DFT results

Crystal & System & Functional & Remark & Result \\
\hline
(101) surface of α-cristobalite SiO$_{2}$ with 4.9 Q³ silanols/nm² & band of the C-C stretch of CH bonded to two C and Hf (mixed with the bend of CH bonded to two C and Hf; the higher in wavenumber of 2 such; 4 modes per cell) at the reacting site after the step O-H* + HfCp2Cl2 → O-Hf(C5H5)2Cl* + HCl, 1.6 nm² cell & rev-vdW-DF2 & not checked against measurements; the product may have lower forms & I$_{IR}$ per cell (E ⊥ surface) 1.2 km/mol \\
amine-functionalized monoclinic HfO$_{2}$(001) (3.8 bridging NH$_{2}$ per nm², 3.8 bridging OH per nm²) & band of the bend of OH bonded to two Hf (the 2nd highest in wavenumber of 3 such; one mode per cell) at the reacting site after the step N-H* + MoO2Cl2 → N-MoO2Cl* + HCl, 1.1 nm² cell & PBEsol & not checked against measurements; the product may have lower forms & I$_{IR}$ per cell (E ⊥ surface) 0.0 km/mol \\
bare Si(100), with buckled dimers (p(2×2)) & band of the symmetric N-C stretch of CH3 bonded to N (the lower in wavenumber of 2 such; one mode per cell) at the reacting site after the step HfCp(NMe2)3 → Hf(C5H5)(NMe2)2* + NMe2*, 1.2 nm² cell & rev-vdW-DF2 & not checked against measurements; the product may have lower forms & I$_{IR}$ per cell (E ⊥ surface) 3.6 km/mol \\
β-Si$_{3}$N$_{4}$(0001) with surface densities of 6.0 nm⁻² for NH$_{2}$ and 6.0 nm⁻² for NH & band of the bend of CH bonded to two C and Ru (mixed with the C-C stretch of CH bonded to two C and Ru; the highest in wavenumber of 4 such; 2 modes per cell) at the reacting site after the step N-H* + RuCp2 → N-Ru(C5H5)* + CpH, 1.5 nm² cell & rev-vdW-DF2 & not checked against measurements; the product may have lower forms & I$_{IR}$ per cell (E ⊥ surface) 0.7 km/mol \\
hydroxylated α-Al$_{2}$O$_{3}$(0001) with a bridging OH density of 15.3 nm⁻² & band of the bend of OH bonded to two Al (the 2nd highest in wavenumber of 3 such; one mode per cell) at the reacting site before the step O-H* + HfBr4 → O-HfBr3* + HBr, 1.4 nm² cell & r2SCAN+rVV10 & not checked against measurements; less sure, as it couples to atoms that were held & I$_{IR}$ per cell (E ⊥ surface) 0.0 km/mol \\
amorphous InGaZnO4 with 6.9 OH per nm² & band of the Ga-O stretch of OH bonded to Ga (one mode per cell) at the reacting site before the step O-H* + Si2Cl6 → O-Si(SiCl3)Cl2* + HCl (SiCl3 = trichlorosilyl), 1.2 nm² cell & r2SCAN+rVV10 & not checked against measurements; one small patch, and a learned potential made the glass & I$_{IR}$ per cell (E ⊥ surface) 19 km/mol \\
pristine Ru(0001) & band of the symmetric C-H stretch of CH2 bonded to C and Zn (one mode per cell) at the reacting site after the step ZnEt2 → ZnEt* + Et*, 1.0 nm² cell & rev-vdW-DF2 & not checked against measurements; the product may have lower forms & I$_{IR}$ per cell (E ⊥ surface) 4.1 km/mol \\
pristine Mo(110) & band of the C-H stretch of CH bonded to two C and Mo (one mode per cell) at the reacting site before the step C5H5* → C5H4* + H* (earlier: Cp is adsorbed alone), 1.1 nm² cell & r2SCAN+rVV10 & not checked against measurements & I$_{IR}$ per cell (E ⊥ surface) 0.0 km/mol \\
pristine Cu(100) & band of the antisymmetric C-H stretch of CH3 bonded to N (2 modes per cell) at the reacting site after the step SiMe3(NMe2) → SiMe3* + NMe2*, 1.0 nm² cell & r2SCAN+rVV10 & not checked against measurements; the product may have lower forms & I$_{IR}$ per cell (E ⊥ surface) 1.2 km/mol \\
bare Ir(111) & band of the Ir-H stretch of IrH bonded to 9 Ir and Si (one mode per cell) at the reacting site after the step SiH2Cl* → SiH2* + Cl* (earlier: SiH2Cl2 dissociates at its bond to Cl), 1.0 nm² cell & PBEsol & not checked against measurements; one H had left the Si atom beforehand, which the equation doesn't show; the product may have lower forms & I$_{IR}$ per cell (E ⊥ surface) 0.5 km/mol \\
hydroxylated monoclinic ZrO2(-111), with 4.5 bridging OH per nm² & band of the Hf-O stretch of OH bonded to Hf and Zr (mixed with the bend of OH bonded to Hf and Zr; Hf-O stretch of O bonded to Hf and two Zr; one mode per cell) at the reacting site after the step O-H* + HfCl4 → O-HfCl3* + HCl, 1.3 nm² cell & PBEsol & not checked against measurements; the product may have lower forms; less sure, as it couples to atoms that were held; rough, from few k-points & per-cell infrared absorption intensity summed over x and y in the surface plane 130 km/mol \\
2×1-reconstructed (100) face of germanium with each row consisting of identically oriented SH–Ge–Ge–H dimers & band of the S-H stretch of weakly hydrogen-bonded SH bonded to Ge (the higher in wavenumber of 2 such; one mode per cell) at the reacting site after the step S-H* + Hf(NMe2)4 → S-Hf(NMe2)3* + HNMe2, 1.3 nm² cell & rev-vdW-DF2 & not checked against measurements; the product may have lower forms & I$_{IR}$ per cell (E ⊥ surface) 0.0 km/mol \\
pristine Rh(111) & band of the C-C stretch of CH bonded to two C and Co (mixed with the bend of CH bonded to two C and Co; the higher in wavenumber of 2 such; 2 modes per cell) at the reacting site after the step CoCp(CO)2 → Co(C5H5)(CO)* + CO*, 1.0 nm² cell & r2SCAN+rVV10 & not checked against measurements; the product may have lower forms & I$_{IR}$ per cell (E ⊥ surface) 0.1 km/mol \\